* NiPt3Si8 (Pm-3m): MACE-MPA-0 (machine-learned potential) energy of formation -0.38 eV per atom